DFT results

At the r2SCAN level, CoSrKH6 (F-43m) shows an electron density of states mass of 1.8 m_e, an effective density of conduction states at 300 K of 6.3e+19 per cm³, a distance to the next conduction band of 2.28 eV and a distance to the next valence band of 0.00 eV.
According to r2SCAN, Ru4HfY3 (P4/mmm) has a states at the Fermi level of 0.52 per eV per atom.
According to r2SCAN, Ag2PdMg5 (Pbam) has a unscreened plasma energy of free electrons of 6.97 eV, a least unscreened plasma energy over polarisations of 6.75 eV, a lowest plasmon of 9.42 eV, a plasmonic quality −ε1/ε2 at 633 nm of 1.7, a sunlight absorbed by an opaque piece of 19 % and a daylight through a 10 nm film of 30 %.
At the r2SCAN+rVV10 level, InTlK2Cl4 (P2/m) shows a calculated least direct gap of 3.38 eV and a calculated band gap with spin-orbit coupling of 3.21 eV.